DFT results

At the HSE06 ΔSCF on r2SCAN+rVV10 geometries level, a surface O atom (bonded to H and Zn, and to In of the adsorbate; donating an H bond to O; 0.6 Å above the adsorbate-free surface's top heavy atom) beside the adsorbed product of the step O-H* + InMe2(dmp) → O-InMe(dmp)* + CH4 (dmp = 3-dimethylaminopropyl) on (0001) face of wurtzite-structure ZnO after hydroxylation, carrying 5.6 OH bridges per nm² (adsorbed at an areal density of 0.92/nm²) (remark: its lab check passed, but had no case like this; the slab has an unscreened polarization field; the slab's own field lowers the top's lines by roughly 0.2 eV against the substrate's; the product may have lower forms) shows an O 1s BE (vs. E_vac of the adsorbate-free surface, one-point calibration to experiment) of 534.09 eV and a binding energy offset of the oxygen 1s photoemission peak from the substrate's own peak of 0.97 eV.
At the r2SCAN ΔSCF on r2SCAN+rVV10 geometries level, an O atom (bonded to Mo, and to Hf of the surface; one of 2 alike) of intact adsorbed MoO2Cl2 on amorphous HfO2 with 6.7 F atoms/nm² (adsorbed at an areal density of 0.84/nm²) (remark: its lab check passed, but had no case like this; one small patch, and a learned potential made the glass; the surface is metastable, as it has a lower form; at best metastable, as a reacted form is lower; less sure, as electrons probably drifted into a level that the hole pulls down) shows an O 1s BE (vs. E_vac of the adsorbate-free surface, one-point calibration to experiment) of 538.16 eV, a binding energy offset of the oxygen 1s photoemission peak from the substrate's own peak of 2.53 eV and a final-state contribution to the O 1s core-level shift relative to the substrate peak of -0.27 eV.
At the HSE06 ΔSCF on r2SCAN+rVV10 geometries level, an O atom (in C2H4O; bonded to C, and to Si of the surface) of reacted MeCHO (turned into C3H7O (with CH3 from the slab, on Si)) on amorphous SiO2 surface with OSiMe3 and OH densities of 2.1 and 2.1 nm⁻², respectively (adsorbed at an areal density of 0.69/nm²) (remark: its lab check passed, but had no case like this; one small patch, and a learned potential made the glass; the surface is metastable, as it has a lower form; other products may be lower) shows an O 1s BE (vs. E_vac of the adsorbate-free surface, one-point calibration to experiment) of 536.54 eV and a binding energy offset of the oxygen 1s photoemission peak from the substrate's own peak of -1.00 eV.
At the HSE06 ΔSCF on r2SCAN+rVV10 geometries level, a surface O atom (bonded to 2 H and Al; donating an H bond to Cl; 0.2 Å above the adsorbate-free surface's top heavy atom) beside intact adsorbed HfCl4 on hydroxylated α-Al2O3(1-102) surface with 4.1 terminal and 4.1 bridging OH groups per nm² (adsorbed at an areal density of 0.82/nm²) (remark: its lab check passed, but had no case like this; a bond of the surface opens) shows an O 1s BE (vs. E_vac of the adsorbate-free surface, one-point calibration to experiment) of 539.21 eV and a binding energy offset of the oxygen 1s photoemission peak from the substrate's own peak of 3.45 eV.
At the PBEsol ΔSCF on r2SCAN+rVV10 geometries level, an O atom (bonded to Mo, and to Ga of the surface) of intact adsorbed MoO2Cl2 on bare (010) β-Ga2O3 (adsorbed at an areal density of 0.73/nm²) (remark: its lab check passed, but had no case like this; the surface is metastable, as it has a lower form; at best metastable, as a reacted form is lower; less sure, as electrons probably drifted into a level that the hole pulls down) shows an O 1s BE (vs. E_vac of the adsorbate-free surface, one-point calibration to experiment) of 536.97 eV and a binding energy offset of the oxygen 1s photoemission peak from the substrate's own peak of 0.55 eV.
According to PBEsol ΔSCF on r2SCAN+rVV10 geometries, an O atom (in C4H11O3Ti; bonded to H and Ti; accepting an H bond from O, donating an H bond to O) of the adsorbed product of the step O-Ti(OEt)3* + H2O → O-Ti(OH)(OEt)2* + EtOH (earlier: Ti(OEt)4 monomer binds at O-H and loses OEt as EtOH) on hydroxylated anatase TiO2(001) surface (4.7 terminal OH/nm²) (adsorbed at an areal density of 0.78/nm²) (remark: its lab check passed, but had no case like this; the real surface's full reconstruction is left out; the product may have lower forms) has an O 1s BE (vs. E_vac of the adsorbate-free surface, one-point calibration to experiment) of 536.49 eV and a binding energy offset of the oxygen 1s photoemission peak from the substrate's own peak of 0.80 eV.
At the HSE06 ΔSCF on r2SCAN+rVV10 geometries level, an O atom (in C5HF6O2; bonded to C, and to In of the surface; accepting an H bond from O; one of 2 alike) of reacted hexafluoroacetylacetone (enol) (split into C5HF6O2 (on In) and H (on O)) on hydroxyl-terminated bixbyite In2O3(111) with 3.4 bridging OH groups per square nanometer (adsorbed at an areal density of 0.56/nm²) (remark: its lab check passed, but had no case like this; other products may be lower) shows an O 1s BE (vs. E_vac of the adsorbate-free surface, one-point calibration to experiment) of 536.41 eV and a binding energy offset of the oxygen 1s photoemission peak from the substrate's own peak of 2.59 eV.
According to PBEsol ΔSCF on r2SCAN+rVV10 geometries, an O atom (bonded to O and 2 Zr of the surface) of adsorbed atomic O on bare monoclinic ZrO2(-111) (coverage 0.75 per nm²) (remark: its lab check passed, but had no case like this; less sure, as electrons probably drifted into a level that the hole pulls down) has an O 1s BE (vs. E_vac of the adsorbate-free surface, one-point calibration to experiment) of 537.59 eV and a binding energy offset of the oxygen 1s photoemission peak from the substrate's own peak of 2.25 eV.
At the PBEsol ΔSCF on r2SCAN+rVV10 geometries level, a surface O atom (bonded to H, and to Zn of the adsorbate; 0.7 Å below the adsorbate-free surface's top heavy atom) beside reacted ZnEt2 (split into C2H6OZn (with OH from the slab, on O) and C2H5 (on Ge)) on Ge(100)-2×1 surface saturated with H–Ge–Ge–OH dimers, all oriented the same way within a row (adsorbed at an areal density of 0.78/nm²) (remark: its lab check passed, but had no case like this; other products may be lower) shows an O 1s BE (vs. E_vac of the adsorbate-free surface, one-point calibration to experiment) of 535.25 eV.
According to HSE06 ΔSCF on r2SCAN+rVV10 geometries, a surface O atom (bonded to 4 La; 0.7 Å below the adsorbate-free surface's top heavy atom) beside intact adsorbed hexafluoroacetylacetone (enol) on La2O3(0001) (hexagonal phase, clean surface) (adsorbed at an areal density of 0.83/nm²) (remark: its lab check passed, but had no case like this; a little less sure, as it converged slowly) has an O 1s BE (vs. E_vac of the adsorbate-free surface, one-point calibration to experiment) of 533.02 eV.